We ran RPBE on Nb₃TiN₄ (P6̄m2, hexagonal) (using the Nb₃VN₄ cell parameters) and found that its average DOS within approximately ±0.2 eV of the Fermi level is 0.333 states/eV per atom.

When Hf2TiMoN4 (P4mm) (at 9 GPa) is calculated with r²SCAN, the average DOS within approximately ±0.2 eV of the Fermi level is 0.451 states/eV per atom.

When TiTaNb₂N₄ (P3m1, trigonal) (using the ZrTaNb₂N₄ cell parameters) is calculated with GGA-PBEsol, the average DOS within approximately ±0.2 eV of the Fermi level is 0.284 states/eV per atom.

When Ba2BiTaO6 (P4/mmm) (at 3 GPa) is calculated with GGA-PBE, the average DOS within approximately ±0.2 eV of the Fermi level is 0.092 states/eV per atom.

When SnSiGe₂ (P3m1, trigonal) (under uniaxial strain of -1.5% in the [112̄0] direction) is calculated with LDA, the average DOS within approximately ±0.2 eV of the Fermi level is 0.069 states/eV per atom, the strain-induced change in total energy is 1.863 meV atom⁻¹ and the uniaxial tensile stress (negative in compression) is -1.618 GPa.

We ran GGA-PBE on a free-standing 2D crystal of SnReS₂Se₂ and found that its average DOS within approximately ±0.2 eV of the Fermi level is 0.344 states/eV per atom.

We ran optB88-vdW on Ta₃Nb₂N₅ (Amm2, orthorhombic) and found that its average DOS within approximately ±0.2 eV of the Fermi level is 0.062 states/eV per atom.

When PtSeTe (P3m1, trigonal) is calculated with optB88-vdW, the average DOS within approximately ±0.2 eV of the Fermi level is 0.318 states/eV per atom and the mean magnitude of the group velocity on the Fermi surface is 4.736 10⁵ m/s.

When MnRuPt₃Ni₃ (P4mm, tetragonal) is calculated with GGA-PBE, the average DOS within approximately ±0.2 eV of the Fermi level is 1.248 states/eV per atom, the spin polarization around the Fermi energy is -13.50 % and the largest local spin magnetic moment μ_spin is 3.598 μB.

When W₂Ta (P3̄m1, trigonal) is calculated with GGA-PBE, the average DOS within approximately ±0.2 eV of the Fermi level is 0.450 states/eV per atom and the mean magnitude of the group velocity on the Fermi surface is 7.145 10⁵ m/s.

When CoPdGe (P4/nmm, tetragonal) is calculated with r²SCAN, the average DOS within approximately ±0.2 eV of the Fermi level is 0.593 states/eV per atom, the spin polarization around the Fermi energy is -78.62 % and the largest local spin magnetic moment μ_spin is 1.046 μB.

When CoNiGe₂ (Pmn2₁, orthorhombic) (sheared by +4.5% between the [001] and [010] axes) is calculated with rSCAN, the average DOS within approximately ±0.2 eV of the Fermi level is 0.320 states/eV per atom.

When B1 NbC (biaxially strained by -4.5% in the (111) plane) is calculated with r²SCAN, the average DOS within approximately ±0.2 eV of the Fermi level is 0.336 states/eV per atom, the mean magnitude of the group velocity on the Fermi surface is 8.662 10⁵ m/s, the strain-induced change in total energy is 94.96 meV atom⁻¹ and the mean biaxial stress (tension positive) is -31.84 GPa.

We ran r²SCAN+D3(BJ) on Si₄C (Cm, monoclinic) (biaxially strained by -0.5% in the (0001) plane) and found that its average DOS within approximately ±0.2 eV of the Fermi level is 0.093 states/eV per atom.

We ran revPBE on CoNi₃Ge₂Si₂ (Pm, monoclinic) (biaxially strained by +2.4% in the (001) plane) and found that its average DOS within approximately ±0.2 eV of the Fermi level is 0.302 states/eV per atom.

When TiTaO4 (Cmmm) (+1% biaxial strain in the (100) plane) is calculated with LDA, the average DOS within approximately ±0.2 eV of the Fermi level is 0.616 states/eV per atom, the spin polarization around the Fermi energy is 17.10 % and the largest local spin magnetic moment μ_spin is 0.227 μB.